Calculated properties

amorphous InGaZnO4 (cooled at 270 K/ps), Zn atom (bonded to 5 O at 1.92 to 2.13 Å), defect-free, quenched sample 3 by r2SCAN (remark: such values missed their lab check; a learned potential made the glass) => ⁶⁷Zn C_Q -24.2 MHz, electric-field-gradient (EFG) asymmetry η 0.36